Simulation summary

r2SCAN run on F at the Σ5 (210)[001] symmetric tilt grain boundary in fcc Rh, interstitial dopant, areal concentration 6.19×10¹⁸ m⁻² (remark: the solute changed the boundary's structure) finished: closest F-Rh approach = 2.13 angstrom, fluorine solute charge by Bader partitioning = -0.70 e, expansion normal to the boundary relative to the clean boundary = 0.42 angstrom